Calculated properties

the barium hafnium nitride BaHfN2 in P4/nmm was studied in DD-RSH-CAM with spin-orbit coupling, where its calculated excess of the least direct gap over the band gap by DD-RSH-CAM equals 0.00 eV.
ilmenite cadmium metastannate in R-3 was studied in DD-RSH-CAM with spin-orbit coupling, where its calculated excess of the least direct gap over the band gap by DD-RSH-CAM equals 0.04 eV.
Within DD-RSH-CAM with spin-orbit coupling, the potassium silver tantalum sulfide K2AgTaS4 in Fddd is found to have a calculated excess of the least direct gap over the band gap by DD-RSH-CAM of 0.00 eV.
LiSb3O8 in P21/c was studied in DD-RSH-CAM with spin-orbit coupling, where its calculated excess of the least direct gap over the band gap by DD-RSH-CAM equals 0.00 eV.
brookite (titanium(IV) oxide) was studied in DD-RSH-CAM, where its calculated excess of the least direct gap over the band gap by DD-RSH-CAM equals 0.00 eV.
ZnHfN2 in P3m1 was studied in DD-RSH-CAM with spin-orbit coupling, where its calculated excess of the least direct gap over the band gap by DD-RSH-CAM equals 0.22 eV.
Within DD-RSH-CAM with spin-orbit coupling, orthorhombic calcium hafnium oxide in Pnma is found to have a calculated excess of the least direct gap over the band gap by DD-RSH-CAM of 0.00 eV.
Within DD-RSH-CAM with spin-orbit coupling, the bismuth oxide Bi4O7 in P-1 is found to have a calculated excess of the least direct gap over the band gap by DD-RSH-CAM of 0.11 eV.
monoclinic LaTaO4 in P21/c was studied in DD-RSH-CAM with spin-orbit coupling, where its calculated excess of the least direct gap over the band gap by DD-RSH-CAM equals 0.09 eV.
Zn3SeS2 in Cc was studied in DD-RSH-CAM with spin-orbit coupling, where its calculated excess of the least direct gap over the band gap by DD-RSH-CAM equals 0.00 eV.
Al2Ge2O7 in C2/c was studied in DD-RSH-CAM with spin-orbit coupling, where its calculated excess of the least direct gap over the band gap by DD-RSH-CAM equals 0.00 eV.
Within DD-RSH-CAM with spin-orbit coupling, the sodium silver chloride NaAgCl4 in P21/c is found to have a calculated excess of the least direct gap over the band gap by DD-RSH-CAM of 0.07 eV.
ErSF in P4/nmm was studied in DD-RSH-CAM (remark: 4f levels left out), where its calculated excess of the least direct gap over the band gap by DD-RSH-CAM equals 0.00 eV.
Within DD-RSH-CAM with spin-orbit coupling, caesium hexafluorohafnate in P-3m1 is found to have a calculated excess of the least direct gap over the band gap by DD-RSH-CAM of 0.00 eV.
Within DD-RSH-CAM with spin-orbit coupling, the scandium tungsten oxide Sc6WO12 in R-3 is found to have a calculated excess of the least direct gap over the band gap by DD-RSH-CAM of 0.07 eV.
Within DD-RSH-CAM with spin-orbit coupling, Hf3GeO8 in I-42m is found to have a calculated excess of the least direct gap over the band gap by DD-RSH-CAM of 0.15 eV.